Calculated properties

Calculations on ordered Ga₀.₅Al₀.₅P (space group Cm) with GGA-PBEsol yield an E_f of -0.48 eV/atom.
With r²SCAN, we obtain for HfV2O6 (space group C222) (remark: doubtful: it includes the strain energy of another functional's geometry) an E_f of -2.84 eV/atom.
Calculations on cubic perovskite MgTiO₃ with WC yield an E_f of -2.59 eV/atom. As measured, MgTiO3 (R-3) has a formation enthalpy of -1571.1 kJ/mol (298 K).
With PBE+D3(BJ), we obtain for CdSe (space group P6₃/mmc) an E_f of -0.47 eV/atom. Experimentally, CdSe (hexagonal, P63mc) has a formation enthalpy of -136 kJ/mol.
With DFT-LDA, we obtain for HfP₂S₆ (space group Fdd2) (remark: doubtful: it includes the strain energy of another functional's geometry) an E_f of -0.74 eV/atom.
Calculations on ZrSi3O8 (space group P3m1) with GGA-PBEsol yield an E_f of -2.91 eV/atom.
With rev-vdW-DF2, we obtain for SnPt₂Se₆ (space group P3̄m1) (remark: doubtful: it includes the strain energy of another functional's geometry) an E_f of -0.32 eV/atom.
With PET-OMat-S (machine-learned potential), we obtain for Hf₂ZrC₂N (space group P3m1) an E_f of -1.32 eV/atom.
Calculations on PbBi₂HfO₆ (space group R3) with DFT-LDA yield an E_f of -2.15 eV/atom.
With DFT-LDA, we obtain for W₃SnS₆Se₂ (space group Pm) (remark: doubtful: it includes the strain energy of another functional's geometry) an E_f of -0.59 eV/atom.
Calculations on LaFeO₂S (space group P4/mmm) with RPBE (remark: doubtful: it includes the strain energy of another functional's geometry) yield an E_f of -1.57 eV/atom.
With r2SCAN+rVV10, we obtain for SnHgSe₂ (space group P6̄m2) an E_f of -0.11 eV/atom.
Calculations on TaRuO₄ (space group P2₁/c) with GGA-PBEsol (remark: doubtful) yield an E_f of -2.06 eV/atom.
With SevenNet-l3i5 (machine-learned potential), we obtain for Nb₄BPSe₂ (space group P3̄m1) (remark: doubtful: it relaxed to a cell whose proportions differ from the given one's by over 8%) an E_f of -0.70 eV/atom.
With MACE-MPA-0 (machine-learned potential), we obtain for CoFePtNi9 (space group P4mm) an E_f of -0.04 eV/atom.
With GGA-PBEsol, we obtain for AgPbF6 (space group P-1) an E_f of -1.58 eV/atom.
With r²SCAN, we obtain for PbSiCl₆ (space group P312) (remark: doubtful: it includes the strain energy of another functional's geometry) an E_f of -1.21 eV/atom.
Calculations on VSnS₄ (space group P3̄m1) with PET-OMat-S (machine-learned potential) (remark: doubtful: it includes the strain energy of another functional's geometry) yield an E_f of -0.51 eV/atom.
Calculations on InGaBAs₃ (space group P3m1) with GGA-PBE yield an E_f of 0.07 eV/atom.
With r²SCAN, we obtain for CaAuNiP₂ (space group I4̄m2) (remark: doubtful: it includes the strain energy of another functional's geometry) an E_f of -0.59 eV/atom.
Calculations on RuCoAl2 (space group P4mm) with MACE-MPA-0 (machine-learned potential) yield an E_f of -0.63 eV/atom.
Calculations on NbN (space group P6₃mc) with GGA-PBEsol (remark: doubtful: it includes the strain energy of another functional's geometry) yield an E_f of -0.91 eV/atom. When NbN (hexagonal) is measured, the formation enthalpy is -55.9 kcal/mol, or -1.21 eV/atom (298 K).
Calculations on alpha-NaS with PBEsol+D3 (remark: doubtful: it includes the strain energy of another functional's geometry) yield an E_f of -0.94 eV/atom. As measured, it has a formation enthalpy of -397 kJ/mol for Na2S2, or -1.029 eV/atom (298 K).
Calculations on Na2MnRhF7 (space group Imma) with PBE+U yield an E_f of -2.62 eV/atom.